{"formula": "Rb2HgGeSe4", "sg": "I-42m", "case": "(001) surface, 6.9 Å film", "xc": "DFT (r2SCAN)", "electron affinity [eV]": 5.1}
{"formula": "In2PAs", "sg": "Pca21", "case": "(100) surface, 3.6 Å film", "xc": "r2SCAN+SOC", "electron affinity [eV]": 3.6}
{"formula": "YScInN3", "sg": "Pmmn", "case": "(0 1 0) surface plane, slab thickness = 7.1 Å", "xc": "DFT (r2SCAN)", "electron affinity [eV]": 2.3}
{"formula": "Ga2Al2PSb3", "sg": "Cm", "case": "(010) surface, 8.4 Å film", "xc": "hybrid DFT (HSE06)", "electron affinity [eV]": 3.9}
{"formula": "Cd2HgSe2Te", "sg": "Imm2", "case": "(1 0 0) surface plane, slab thickness = 11.0 Å", "xc": "hybrid DFT (HSE06)", "electron affinity [eV]": 4.2}
{"formula": "ZrS2I2", "sg": "C2/m", "case": "two-dimensional (2D) nanosheet, N = 2 layers", "xc": "r2SCAN+D3(BJ)-ATM", "electron affinity [eV]": 4.6}
{"formula": "Cd2ZnSeTe2", "sg": "Cmc21", "case": "(1 0 0) surface plane, slab thickness = 19.8 Å", "xc": "r2SCAN+D3(BJ)-ATM", "electron affinity [eV]": 3.9}
{"formula": "orthorhombic perovskite ScVO3", "case": "(0 0 1) surface plane, slab thickness = 5.0 Å", "xc": "hybrid DFT (HSE06)", "electron affinity [eV]": 2.8}